Computed values

Compound  Symmetry  System  Functional  Remark  Result  experimental value
Au1 C2 Ti4 Zn1  P-6m2  -  PBEsol  without LO-TO splitting  highest phonon wavenumber at q = 0 (without LO–TO splitting) 645 cm⁻¹  -
YRuO4  P21/c  (001) surface, 3.6 Å film  HISS+SOC  doubtful: it includes the strain energy of another functional's geometry  surface formation energy 0.94 J/m^2  -
chalcopyrite CuGaTe2  I-42d  Ru_Cu, 1 in 10  PBEsol+DMFT  -  largest paramagnetic-state d-shell local moment at long times 2.165 μ_B; largest instantaneous d-shell magnetic moment 2.385 μ_B  -
Fe1 Rh4 Si2  R-3m  (0001) slab, 19.9 Å film  PBEsol+DMFT  -  largest paramagnetic-state d-shell local moment at long times 2.845 μ_B; largest instantaneous d-shell magnetic moment 3.002 μ_B  -
NiAs-type AlAs  -  -  LDA  -  D(E) averaged from about 0.4 eV below to about 0.4 eV above EF 0.242 states/eV per atom  -
Ca2 Ga4 In1 Zn3  P-4m2  Ga_Zn⁰ (8-fold site), 30-atom cell  PBEsol  doubtful: it relaxed to a cell whose proportions differ from the given one's by over 8%  D(E) averaged from about 0.4 eV below to about 0.4 eV above EF 0.287 states/eV per atom  -
Ag1 Ce1 Si2  Cmcm  (001) slab, 8.3 Å film  PBEsol  -  D(E) averaged from about 0.2 eV below to about 0.2 eV above EF 1.941 states/eV per atom; spin polarisation in the vicinity of the Fermi level 60.32 %; highest spin moment of any atom 0.733 μ_B  -
ordered Zr0.75Ti0.25N  I4/mmm  -  PBEsol  -  D(E) averaged from about 0.2 eV below to about 0.2 eV above EF 0.368 states/eV per atom  -
Cu8 Se1  I4/mmm  (100) slab, 7.8 Å film  optPBE-vdW  -  computed VBM–CBM gap 0.00 eV  -
Cu1 Sb1 Se1  Pnma  (010) slab, 8.2 Å film  MACE-MPA-0 (machine-learned potential)  -  surface formation energy 0.27 J/m^2  -
C1 Cr1 Mo1  P3m1  -  LDA  -  D(E) averaged from about 0.2 eV below to about 0.2 eV above EF 0.640 states/eV per atom; mean Fermi speed 4.341 10⁵ m/s  -
Pb4 S3 Se3 Sn2  Pmm2  V_Se⁰ (site 2 of 3), 24-atom cell, from the pure elements  r2SCAN  -  E_form 2.26 eV  -
H1 La1 O2  P2_1/m  -  HSE06  -  cell volume per atom 13.4 Å3/atom  -
monoclinic Ga2S3  Cc  Mn substituting for Ga (site 1 of 2), 1 in 24  r2SCAN  -  total spin magnetic moment of the cell 4 μ_B; highest spin moment of any atom 3.980 μ_B  -
Cu1 H2 K1  I-42d  -  LDA  -  cell volume per atom 12.1 Å3/atom  -
Al2 Cu1 Ni1 Pt2 Ti2  P-4m2  Ga_Cu, 1 in 4  PET-OMat-S (machine-learned potential)  -  ΔE_sub 0.25 eV  -
Co2 La2 Mg1  Immm  (010) slab, 11.4 Å film  LDA  -  D(E) averaged from about 0.2 eV below to about 0.2 eV above EF 0.941 states/eV per atom  -
Al1 B2 Ir5 Mg2  P4/mbm  -  vdW-DF2  -  D(E) averaged from about 0.4 eV below to about 0.4 eV above EF 0.281 states/eV per atom  -
Ba1 Ir1 O3  C2/c  Lu_Ba (10-fold site), 1 in 6  r2SCAN  -  D(E) averaged from about 0.4 eV below to about 0.4 eV above EF 0.555 states/eV per atom  -
Na2 O4 U1  Pbam  -  PBEsol  -  ΔEf -2.62 eV/atom  formation enthalpy -1897.7 kJ/mol (α, 298 K, recommended average of five determinations, solution calorimetry)
BaAgO2  P4/mmm  Ca substituting for Ba, 25% Ca  WC  -  D(E) averaged from about 0.4 eV below to about 0.4 eV above EF 0.208 states/eV per atom  -
Ca5 Mg4 Y1  P4/mmm  (110) slab, 10.9 Å film  r2SCAN  doubtful  D(E) averaged from about 0.2 eV below to about 0.2 eV above EF 0.977 states/eV per atom  -
B2 Ga2 In1 P5  R3m  Ge_P (site 5 of 5), 1 in 15  r2SCAN+SOC  -  computed occupied-unoccupied gap 0.000 eV  -
As1 Ga1 In3 Sb3  Pm  -  PET-MAD-S 1.6 (machine-learned potential)  -  longitudinal wave velocity of the polycrystalline aggregate 3.426 km s⁻¹; transverse elastic wave velocity in the polycrystal 1.765 km s⁻¹; Debye temperature from elastic constants 182.7 K  -
Br1 F4 K1  I4/mcm  V_F⁰, 24-atom cell  r2SCAN  -  avg. 1NN radial relaxation around the defect (+ outward, − inward) 0.002 Å; max. displacement of host atoms 0.324 Å  -
ordered Sc3Ga0.25Al0.75  P4/mmm  V_Al⁰ (site 2 of 2), 32-atom cell, from the pure elements  optPBE-vdW  doubtful: it includes the strain energy of another functional's geometry  E_form 3.52 eV  -
Ta3WC3  R3m  (11-20) surface, 7.7 Å film  vdW-DF-C09  doubtful: it includes the strain energy of another functional's geometry  surface formation energy 3.86 J/m^2  -
Ba3 La1 O12 Ti4  P4/mmm  V_Ba⁰ (site 2 of 3), 40-atom cell  PBEsol  -  avg. 1NN radial relaxation around the defect (+ outward, − inward) 0.035 Å; max. displacement of host atoms 0.214 Å  -
As8 B2 Ga3 In3  Pm  Zn_In (site 1 of 3), 1 in 6  r2SCAN+D3(BJ)-ATM  -  ΔE_sub 0.13 eV  -
Os2 P12 Ru1  P-1  -  PBEsol  doubtful  directionally averaged hole effective mass (harmonic mean) 0.525 m_e  -
Ge1 Ir4 Si3 Y2  P-4m2  Ge_Ir⁰ (site 2 of 3), 30-atom cell  PBEsol  -  D(E) averaged from about 0.4 eV below to about 0.4 eV above EF 0.470 states/eV per atom  -
Al2 Ge2 O8 Sr1  P-3  -  MACE-MPA-0 (machine-learned potential)  -  Voigt–Reuss–Hill shear modulus 34.25 GPa; VRH Young's modulus 89.95 GPa; C11 145.4 GPa; C12 68.93 GPa; C13 45.24 GPa; C33 120.8 GPa  -